DFT results

We ran r²SCAN on Ti on Si's site in β-Si3N4 (P63/m) (net spin 1 μB at charge -1 and 2 μB at charge -2) (remark: this method missed its lab check) and found that its (1-/2-) thermodynamic transition level above the valence band edge is 4.73 eV and its (1-/2-) thermodynamic transition level below the conduction band edge is 0.26 eV. We ran scalar-relativistic r²SCAN on the fluorine–krypton neutral-atom pair in isolation (collision treated classically, repulsive wall only, lowest state found, as a function of relative translational energy) (remark: not checked against measurements) and found that its transport cross-section σtr at E = 100 eV is 2.71 Å², its transport cross-section σtr at E = 300 eV is 1.64 Å², its transport cross-section σtr at E = 1000 eV is 0.794 Å² and its transport cross-section σtr at E = 3000 eV is 0.355 Å². We ran r²SCAN + transition-state theory with a kT/h prefactor on an O3≡Si• dangling bond near the SiO₂/Si(111) interface (4.8 Å into the amorphous SiO2 from interface 2, total charge 0, reaction: Si• + H2 → Si-H + H) (remark: one path at one site in one model; the same calculation in HSE06 missed its lab check) and found that its log10 of the ZPE-corrected forward rate constant in s⁻¹ at 125 °C is 10.1 and its log10 of the ZPE-corrected forward rate constant in s⁻¹ at 400 °C is 11.5. When the reaction SiHI* → SiH* + I* on Ni-terminated δ-Ni2Si(100) (axes b < a < c) is calculated with RPBE//rev-vdW-DF2 (remark: not checked against measurements), the ΔE_rxn (species adsorbed separately) is -0.45 eV. When B_Ga-Nᵢ in gallium nitride (GaN) (charge 0, spin 1/2, about Cs symmetry, nucleus: Ga with 4 N at 1.91 to 1.95 Å, 3.64 Å from the atom with the most spin, mean of 2 alike) is calculated with PBEsol on HSE06 geometries, the CQ(⁶⁹Ga) is -10.2 MHz and the spin-up minus spin-down electron count in the atom's Voronoi cell is 0.002 electrons. When the point defect Agᵢ in low quartz (silica) (charge 0, spin 1/2, about C2 symmetry, nucleus: O with 2 Si at 1.62 Å, 4.57 Å from the atom with the most spin, mean of 2 alike) is calculated with r²SCAN on HSE06 geometries (remark: this charge is never the stable one; in a test radical the isotropic part was over 25% off the all-electron value), the isotropic hyperfine parameter a for ¹⁷O is -5.87 MHz and the ¹⁷O dipolar hyperfine coupling T (A∥ = a_iso + 2T) is -1.11 MHz. We ran r²SCAN with semicore states on an O atom (bonded to 4 In at 2.17 to 2.22 Å) in amorphous InGaO_x (In/Ga = 2/1) (quenched, defect-free, sample ID 2) (remark: such values missed their lab check; a learned potential made the glass) and found that its ¹⁷O quadrupolar coupling constant C_Q is 2.08 MHz. When the reaction Al-O + CH3OH → Al-OCH3 + H-O of one molecule with one Al-O bond in amorphous Al2O3 (at one 1.77 Å bond picked as typical, with the attacked Al bonded to 5 O, and the leaving O to 3 Al at angles of 127° and 130° to the bond, in the product) is calculated with r²SCAN+rVV10 (remark: a learned potential made the glass; other bonds change too; the molecule splits at another bond first), the distance between the attacked Al and the leaving O is 2.90 Å, the distance between the attacked Al and the O of the molecule is 1.85 Å, the distance between the attacking molecule's oxygen and the transferring hydrogen is 3.31 Å and the distance d(O–H) between the leaving and transferred atoms is 0.97 Å.